At the r²SCAN level, Cu4CrSe4 (I-42m) shows a magnetization of 0.13 T and a spin polarization at EF of 98 %.

According to r²SCAN, monoclinic Rh₂Eu₅ (C2/c) has a magnetization of 2.04 T and a spin polarization at EF of 39 %.

According to r²SCAN+rVV10, Ti2Te3 (R-3) has a magnetization of 0.077 T and a spin polarization at EF of 0.0 %.

According to r²SCAN, tetragonal RhZrHfSc (P4mm) has a magnetization of 0.10 T and a spin polarization at EF of 19 %.

At the r²SCAN+rVV10 level, monoclinic PaPbTl₂Br₈ (P2/m) shows a magnetization of 0.025 T.

At the r²SCAN level, Cs2Cd2F7 (C2/m) shows a magnetization of 0.053 T and a spin polarization at EF of -100 %.

At the r²SCAN level, tetragonal WV₂Ti (P4/mmm) shows a magnetization of 0.49 T and a spin polarization at EF of -24 %.

At the r²SCAN level, La5Rh2Sb (I4/mcm) shows a magnetization of 0.026 T and a spin polarization at EF of -22 %.

At the r²SCAN level, La2Rh4SbAs3 (P-4m2) shows a magnetization of 0.052 T and a spin polarization at EF of 12 %.

According to r²SCAN, trigonal Cu₂EuCaAs₂ (P3̄m1) has a magnetization of 0.67 T and a spin polarization at EF of 93 %.

At the r²SCAN+rVV10 level, cubic GdAgCs₂Br₆ (Fm3̄m) shows a magnetization of 0.23 T.

At the r²SCAN+U+rVV10 level, rhombohedral CrZn₂CsBr₈ (R3̄) shows a magnetization of 0.10 T.